GeSc<sub>2</sub>Te<sub>4</sub>, freestanding sheet | DFT (PBE) | vacuum work function: 4.84 eV